an N vacancy near the interface of Si3N4 on the polar faces of Al0.25Ga0.75N (1.2 Å into the amorphous Si3N4 from interface 1, the metal face, (0001), of Al0.25Ga0.75N against Si3N4, at a site bonded to 1 Ga + 2 Si) was studied in TASK (remark: one site in one model; a metastable level in HSE06; the glass itself may hold the carrier; the same calculation in HSE06 missed its lab check), where its transition level above valence band of Al0.25Ga0.75N (+3/+2) equals 0.81 eV.
Within HISS, an O vacancy near the interface of Al2O3 on Al0.25Ga0.75N(0001) (1.1 Å into the amorphous Al2O3 from interface 2, the N face, (000-1), of Al0.25Ga0.75N against Al2O3) (remark: one site in one model; a nearby site is lower; a lower state of another sort isn't counted; the defect moves or rebonds away from this site; a lower structure may be missing; the same calculation in HSE06 missed its lab check) is found to have a transition level above valence band of Al0.25Ga0.75N (+2/0) of 2.12 eV.